{"compound": "Ni2CuAl3", "space_group": "Pm, monoclinic", "method": "DFT (PBEsol)", "mean density of states in a window of roughly ±0.2 eV centred on EF [states/eV per atom]": 0.420}
{"compound": "SiGe2N4", "space_group": "P21/m", "system": "at 12 GPa", "method": "PET-OMat-S (machine-learned potential)", "volume [Å3/atom]": 11}
{"compound": "Ti2VCN2", "space_group": "P-3m1", "method": "PET-OMat-S (machine-learned potential)", "min. optical phonon freq. at Γ (imag. as negative) [cm⁻¹]": 151.8}
{"compound": "BiNbSe4", "system": "sheet, +1.5% uniaxial strain in its plane, at right angles to a shortest lattice vector, other dimensions held", "method": "SevenNet-l3i5 (machine-learned potential)", "energy relative to the unstrained structure [meV/atom]": 1.234, "uniaxial stress as force per unit width (positive for tension) [N/m]": 0.588}
{"compound": "ordered CoGe0.25Si0.75", "space_group": "R3, rhombohedral", "system": "(10-10) in-plane biaxial strain of -1%", "method": "DFT (PBEsol)", "volume [Å3/atom]": 11}
{"compound": "PbPt3S4", "space_group": "Pmmm, orthorhombic", "method": "DFT (PBE)", "remark": "doubtful: it includes the strain energy of another functional's geometry", "formation energy per atom [eV per atom]": -0.3}
{"compound": "MoSbI", "space_group": "P-6m2, hexagonal", "system": "under 1.5 GPa", "method": "rev-vdW-DF2", "length of lattice vector a [Å]": 3.408, "c [Å]": 14.05, "density [g/cc]": 8.100, "average nearest-neighbor distance ⟨dNN⟩ [Å]": 2.782, "mean distance d_avg of the 3 nearest atoms from the Sb site [Å]": 2.765}
{"compound": "LaYSc2O6", "space_group": "P4/mmm, tetragonal", "method": "DFT (PBEsol)", "harmonic average of the effective mass of holes over crystal directions [mₑ]": 0.693}